Calculated properties

At the r2SCAN level, AlGa3As2Sb2 (space group #25) (on the lattice of Ga3AlP2Sb2) shows a wavenumber of the lowest-lying optical phonon at the Brillouin zone centre (negative if imaginary) of 52.92 1/cm.

According to MACE-MPA-0 (machine-learned potential), CuNi4Sc (space group #216) (at 2 GPa) has a wavenumber of the lowest-lying optical phonon at the Brillouin zone centre (negative if imaginary) of 106.6 1/cm.

At the PBEsol level, Y2ScRh3 (space group P4/mmm) shows a wavenumber of the lowest-lying optical phonon at the Brillouin zone centre (negative if imaginary) of 73.16 1/cm, a phonon-limited basal-plane resistivity at 300 K of 5.621 micro-ohm cm, a c-axis resistivity due to electron-phonon scattering at 300 K of 5.558 micro-ohm cm, an electron-phonon mass enhancement parameter λ of 0.111 and an electronic mean free path at T = 300 K of 26.53 nm.

According to HSE06, Ru2C (space group #58) (on the lattice of Co2C) has a wavenumber of the lowest-lying optical phonon at the Brillouin zone centre (negative if imaginary) of 143.3 1/cm.

At the r²SCAN+rVV10 level, Mn3LiS4F2 (space group #164) (+1% uniaxial strain along [11-20]) shows a wavenumber of the lowest-lying optical phonon at the Brillouin zone centre (negative if imaginary) of 30.70 1/cm.

At the HSE06 level, CdZn2Ti3 (space group #65) (on the lattice of Ti3Zn2Ga) shows a wavenumber of the lowest-lying optical phonon at the Brillouin zone centre (negative if imaginary) of 129.2 1/cm.

According to PBEsol, strontium fluorotitanate (space group #148) has a wavenumber of the lowest-lying optical phonon at the Brillouin zone centre (negative if imaginary) of 17.47 1/cm, an average high-frequency dielectric constant of 2.071, a long-wavelength refractive index n_∞ averaged over polarisation directions of 1.439 and a n_e − n_o of 0.000.

According to SG4, La3O4Br (space group #123) has a wavenumber of the lowest-lying optical phonon at the Brillouin zone centre (negative if imaginary) of 28.63 1/cm, an average high-frequency dielectric constant of 4.511, a long-wavelength refractive index n_∞ averaged over polarisation directions of 2.124 and a n_e − n_o of -0.167.

At the PET-OMat-S (machine-learned potential) level, GaRhRuHf (space group #216) (+3% biaxial strain in the (001) plane) shows a wavenumber of the lowest-lying optical phonon at the Brillouin zone centre (negative if imaginary) of 145.6 1/cm.

According to MACE-MPA-0 (machine-learned potential), HfAl2SrO6 (space group #146) has a wavenumber of the lowest-lying optical phonon at the Brillouin zone centre (negative if imaginary) of 136.1 1/cm.

At the PBEsol level, Pd2V (space group #71) shows a wavenumber of the lowest-lying optical phonon at the Brillouin zone centre (negative if imaginary) of 141.1 1/cm, an electron-phonon mass enhancement parameter λ of 0.373 and an electronic mean free path at T = 300 K of 6.409 nm.

At the PET-MAD-S 1.6 (machine-learned potential) level, LuCsO2 (space group #166) shows a wavenumber of the lowest-lying optical phonon at the Brillouin zone centre (negative if imaginary) of 55.35 1/cm, a κ_l,avg (300 K) of 7.873 W/m·K, a phonon thermal conductivity perpendicular to the c-axis at 300 K of 8.457 W/m·K, a c-axis lattice thermal conductivity at 300 K of 6.705 W/m·K and an orientation-averaged phonon thermal conductivity at 300 K for isotopically pure material of 7.874 W/m·K.

At the PBEsol level, zinc titanium nitride (space group #122) shows a wavenumber of the lowest-lying optical phonon at the Brillouin zone centre (negative if imaginary) of 151.8 1/cm, an average high-frequency dielectric constant of 8.202, a long-wavelength refractive index n_∞ averaged over polarisation directions of 2.864 and a n_e − n_o of 0.095.

According to GFN1-xTB (tight binding), Al2Ga2InAs5 (space group #119) (+3% uniaxial strain along [110]) has a wavenumber of the lowest-lying optical phonon at the Brillouin zone centre (negative if imaginary) of 30.00 1/cm.

According to r2SCAN, BaCu2P4 (space group Fddd) has a wavenumber of the lowest-lying optical phonon at the Brillouin zone centre (negative if imaginary) of 15.31 1/cm.

According to PET-OMAD-S (machine-learned potential), CuRh2Mg3 (space group #123) has a wavenumber of the lowest-lying optical phonon at the Brillouin zone centre (negative if imaginary) of 104.0 1/cm.